[r²SCAN] near-interfacial V_O defect with one N atom added, a-HfO2 on a-InGaZn4O7, within non-crystalline InGaZn4O7, 1.8 Å from interface no. 1 (remark: one site in one model; one charge is only metastable; the glass itself may hold the carrier; includes a wider rearrangement of the stack; the same calculation in HSE06 missed its lab check): E(+3/+2) − EV, with EV of amorphous InGaZn4O7 = 1.39 eV
[HISS] near-interfacial V_O defect with one N atom added, a-Al2O3 on a-InGaZn4O7, within non-crystalline InGaZn4O7, 0.2 Å from interface no. 2 (remark: one site in one model; a metastable level in HSE06; the glass itself may hold the carrier; the same calculation in HSE06 missed its lab check): E(+2/+1) − EV, with EV of amorphous InGaZn4O7 = 3.19 eV